First-principles data

beta-Cu2P2O7 (space group C2/m), on the lattice of Mn2P2O7 / PBE / density of states within about 0.4 eV of the Fermi energy: 0.385 states/eV per atom / spin polarisation of the electronic states near the Fermi level: -72.50 % / maximum atom-resolved spin moment: 0.635 μ_B